First-principles data

compound & symmetry & system & theory & mean electron mass [m_e] \\
\hline
sodium silver bromide (NaAg$_{4}$Br$_{5}$) & C2/m & ε$_{biax}$ = +1.6% in the (001) plane & GFN1-xTB (tight binding) & 0.52 \\